DFT results

Formula & Space group & Functional & Remark & Formation enthalpy [eV per atom] \\
\hline
WAg & Cmme, No. 67 & MACE-MPA-0 (machine-learned potential) & - & 0.3 \\
Hf$_{10}$Zn$_{4}$AlGa & Cmmm, No. 65 & DFT-PBEsol & doubtful: it relaxed to a cell whose proportions differ from the given one's by over 8% & -0.2 \\